{"formula": "MgTi₃Pt₄Ge₄", "sg": "P-43m", "xc": "r2SCAN", "enthalpy of formation [eV atom⁻¹]": -0.8}
{"formula": "K₂CdSn", "sg": "Cmcm", "xc": "r2SCAN", "cell volume per atom [A^3/atom]": 38}
{"formula": "Ga₃Al₄", "sg": "R-3m", "xc": "r2SCAN", "magnetic moment [Bohr magnetons per atom]": 0.0}
{"formula": "NF₃", "sg": "P6₃mc", "case": "(11-21)-oriented surface", "xc": "r2SCAN+rVV10", "surface formation energy [J/m^2]": 0.1}
{"formula": "LuZrCdTl₅", "sg": "Pmmm", "xc": "r2SCAN", "density [g/cm^3]": 11.96, "formation energy with respect to competing phases [meV per atom]": 47, "cohesive energy per atom [eV atom⁻¹]": 2.78, "density of states at the Fermi level [per eV per atom]": 0.39}
{"formula": "B25C6N25", "sg": "Pm", "xc": "HSE06", "computed smallest direct band-gap energy E_g,dir [eV]": 3.52}
{"formula": "Na₄Zn₃(AsO₄)₃Cl", "sg": "P-43n", "xc": "r2SCAN", "modulus of rigidity [GPa]": 15, "elastic modulus (E) [GPa]": 40}
{"formula": "BN", "sg": "P6₃/mmc", "xc": "HSE06", "computed E_g [eV]": 4.8, "lab value": "band gap 6.4 eV (hexagonal, approximate)"}
{"formula": "Cd2Si2AsP3", "sg": "C2", "case": "carriers: holes", "xc": "a model fitted to full electron-phonon transport (PBEsol, on bands fitted to HSE06's, with spin-orbit coupling)", "highest direction-averaged hole power factor (PF), modeled by a fit to full matrix elements [μW/(cm K²)]": 13}
{"formula": "Ti₂Re₃Al₂", "sg": "I4/mmm", "xc": "r2SCAN", "modulus of rigidity [GPa]": 70, "elastic modulus (E) [GPa]": 190}
{"formula": "La2ScO3", "sg": "Immm", "xc": "PBEsol", "cell volume per atom [A^3/atom]": 16}
{"formula": "KMgPO4", "sg": "P63", "xc": "PBEsol", "magnetic moment [Bohr magnetons per atom]": 0.0}
{"formula": "ZnSc₈Hf₃Zr₄N₁₆", "sg": "R-3m", "xc": "r2SCAN", "transparency bandwidth above the lowest plasmon energy [eV]": 0.39, "width of the photon-energy range with indefinite permittivity [eV]": 0.00, "C*": 55, "perceptual lightness L*": 47, "red–green coordinate a*": 55, "b* component in CIE L*a*b* color space": 4}
{"formula": "PtBi₃", "sg": "Im-3", "xc": "the bands' velocities (r2SCAN, with PBEsol's spin-orbit correction)", "Drude plasma frequency calculated with r2SCAN [eV]": 2.29}
{"formula": "HgGe₅Si₂SbAs", "sg": "Imm2", "xc": "Meep, on r2SCAN", "wire-grid extinction ratio (ER) at λ = 365 nm [dB]": 54.7, "wire grid polarizer transmission (365 nm) [%]": 58}
{"formula": "CaHf₂O₅", "sg": "P2₁/c", "xc": "HSE06", "enthalpy of formation [eV atom⁻¹]": -3.5}
{"formula": "MnCo₂Ni", "sg": "Fm-3m", "xc": "r2SCAN", "bulk modulus K [GPa]": 177}
{"formula": "MgCd3Sb8", "sg": "C222", "case": "temperature: 600, bands: hse06, carriers: holes, doping: 19", "xc": "strained cells' levels (r2SCAN, without spin-orbit coupling)", "deformation potential E_def of the valence band [eV]": 1.2}
{"formula": "BaSr3O4", "sg": "R-3", "case": "temperature: 300", "xc": "Boltzmann equation in r2SCAN", "r2SCAN average phonon linewidth-to-frequency ratio at 300 K [%]": 4.0}
{"formula": "HgZnBe₂Te₄", "sg": "Pmm2", "case": "carriers: both", "xc": "HSE06", "min[E_VB1(k) − E_VB2(k)] for the top two valence bands near the VBM (HSE06) [eV]": 0.13, "HSE06 DOS effective mass m*_d (electron or hole, whichever is larger) [m₀]": 0.31}
{"formula": "BiSbAsTe₃SI", "sg": "R3m", "xc": "rev-vdW-DF2", "cell volume per atom [A^3/atom]": 31}
{"formula": "Sc₂TiS₅", "sg": "C2/m", "xc": "rev-vdW-DF2", "magnetic moment [Bohr magnetons per atom]": 0.0}
{"formula": "PdTe₂", "sg": "Pa-3", "case": "spin-orbit: if heavy", "xc": "Eliashberg theory (on r2SCAN's linear response, with PBEsol's spin-orbit correction)", "intrinsic coherence length ξ_0 (r²SCAN, SOC-corrected where applicable) [nm]": 52, "electron–phonon coupling constant times mean square phonon energy (r2SCAN, including any spin–orbit correction) [meV²]": 116}
{"formula": "Ba2RuO5", "sg": "I4mm", "xc": "r2SCAN", "magnetic moment [Bohr magnetons per atom]": 0.0}